First-principles data

Calculations on an In_Au center in AuCu2Zn [No. 139] (sublattice concentration 1/8) with DFT-PBEsol (remark: doubtful) yield a ΔE_sub of 0.65 eV.

Calculations on substitutional vanadium on the Ti site (site 3 of 3) in Ti3Ta2NbRu6 [No. 42] (sublattice concentration 1/6) with PET-OMat-S (machine-learned potential) yield a ΔE_sub of 1.16 eV.

Calculations on a N_C center (site 2 of 3) in GeSi5C5Sn [No. 143] (sublattice concentration 1/30) with DFT-r2SCAN yield a ΔE_sub of 0.62 eV.

Calculations on a P_As center in arsenic telluride [No. 2] (sublattice concentration 1/14) with HSE06+D3(BJ) (remark: doubtful: it includes the strain energy of another functional's geometry) yield a ΔE_sub of 0.40 eV.

With DFT-PBEsol, we obtain for a Cu_Hg center in Cd2HgZnS4 [No. 6] (sublattice concentration 1/4) a ΔE_sub of 0.46 eV.

With DFT-r2SCAN, we obtain for a Sb_Pt center in CaPt2O4 [No. 131] (sublattice concentration 1/8) (remark: doubtful) a ΔE_sub of -2.17 eV.

Calculations on substitutional vanadium on the Ti site in Ti6Ir7Al16 [No. 225] (sublattice concentration 1/6) with DFT-PBEsol yield a ΔE_sub of 0.69 eV.

With DFT-HSE06, we obtain for a Pb_Ag center (13-fold site) in Ag2Cu [No. 129] (sublattice concentration 1/16) a ΔE_sub of 0.23 eV.